| crystal | symmetry | method | KR (300 K, MLIP) [GPa] |
|---|---|---|---|
| MoMn2B | Cmcm | a learned potential, Reuss's bound at 300 K, on a structure that the potential relaxed and DFT didn't | 230.1 |